Simulation summary

According to r2SCAN meta-GGA, interstitial vanadium diffusion in iridium(IV) oxide in P42/mnm has a Bader charge of V (in the lowest state) of 1.75 e, a magnetic moment of V (in the lowest state) of 1.05 μB, a relaxation volume (in the lowest state) of 12.3 Å³, a shortest V-O distance (in the lowest state) of 1.89 Å and a shortest V-Ir distance (in the lowest state) of 2.45 Å.

At the r2SCAN+rVV10 level, lone vanadium adatom on suspended monolayer 1H-WSe2 with one W vacancy and its entire first Se coordination shell of six atoms also vacant (adsorbed state, relaxed) shows a Bader charge of V of 1.03 e, a Hirshfeld moment of V of 1.30 μB, a net spin moment of 1 μB, a shortest V-Se distance of 2.39 Å and a shortest V-W distance of 2.52 Å.